## NbSiO4 (#65)
DFT (r2SCAN) results
average volume per atom: 9.7 Å3/atom

## Rh5PtB6 (#155), -0.5% biaxial strain in the (0001) plane
DFT (PBEsol) results
remark: doubtful
density of states within about 0.4 eV of the Fermi energy: 0.236 states/eV per atom

## PbTi2SnS6 (P4/mmm)
SCAN results
remark: doubtful
density of states within about 0.2 eV of the Fermi energy: 0.197 states/eV per atom

## cubic PbTiO3 (Pm-3m), started as Pm-3m
DFT (PBEsol) results
calculated bandgap: 1.58 eV

## BaSr2O3 (#164)
RPBE results
elastic modulus C33: 139.7 GPa
elastic modulus C44: 46.74 GPa
Poisson's ratio from the Hill-averaged bulk and shear moduli: 0.231
polycrystalline P-wave velocity: 5.144 km s⁻¹
polycrystalline shear wave velocity: 3.043 km s⁻¹
Debye temperature from elastic constants: 372.1 K

## Na2Mn2AsSb (#99), -1.5% biaxial strain in the (001) plane
PET-OMat-S (machine-learned potential) results
remark: doubtful: it relaxed to a cell whose proportions differ from the given one's by over 8%
ΔE vs. the undeformed cell: 1.904 meV atom⁻¹
average in-plane stress (tensile positive): -1.075 GPa

## Sn2NbTiO6 (I4mm)
SevenNet-0 (machine-learned potential) results
remark: doubtful: it relaxed to a cell whose proportions differ from the given one's by over 8%
softest optical mode frequency at q = 0 (negative if unstable): 54.13 1/cm

## NaAl2NbO6 (P4mm)
SevenNet-l3i5 (machine-learned potential) results
E_f: -2.30 eV/atom

## 2H-WSe2 (P63/mmc), +3% biaxial strain in the (0001) plane
PBE+D3(BJ) results
softest optical mode frequency at q = 0 (negative if unstable): 24.39 1/cm

## Pb4GeSn3 (#3), +2% uniaxial strain along [001], other dimensions held
PBEsol+SOC results
calculated bandgap: 0.00 eV

## Co4NiGe (#187), at 5 GPa
DFT (LDA) results
density of states within about 0.2 eV of the Fermi energy: 1.408 states/eV per atom
spin polarisation in the vicinity of the Fermi level: -66.93 %
largest on-site spin moment: 1.350 Bohr magnetons

## CoNiGeSi (#47), at 12 GPa
DFT (PBEsol) results
density of states within about 0.2 eV of the Fermi energy: 0.539 states/eV per atom
mean Fermi speed: 4.761 10⁵ m/s